Simulation summary

We ran r2SCAN on Al4Pt3Co [R3, rhombohedral] (at 1.5 GPa) and found that its volumetric strain is -0.753 %.
We ran HSE06 on BeMgCsCl5 [P1, triclinic] and found that its formation energy is -1.88 eV per atom.